First-principles data

Zr3GeO8 (space group No. 121); HSE06; formation energy -3.12 eV/atom
MnFe3Si4 (space group No. 146); PBEsol; density 6.45 g cm⁻³; energy relative to competing phases 7 meV per atom; DOS(E_F) 0.70 per eV per atom